Task: estimate the r2SCAN on HSE06 geometries result for cobalt substituting for zinc (Co_Zn) in wurtzite ZnO (charge 0, spin 3/2, about C3v symmetry, nucleus: Zn with 4 O at 1.97 to 1.98 Å, 3.21 Å from the atom with the most spin, mean of 3 alike).
Answer: ⁶⁷Zn quadrupolar coupling constant CQ 2.01 MHz and site spin magnetisation (Voronoi-cell integration) 0.002 electrons

Q: What does r2SCAN on HSE06 geometries give for cobalt substituting for gallium (Co_Ga) in InGaZnO₄ in P2/m (Ga and Zn ordered in rows, charge +1, spin 3/2, about Cs symmetry, nucleus: Zn with 4 O at 1.97 to 2.01 Å, 3.36 Å from the atom with the most spin, mean of 2 alike) (remark: the ground state is unsure; the sign means little, as η is near 1)?
A: The ⁶⁷Zn quadrupolar coupling constant CQ is 9.47 MHz.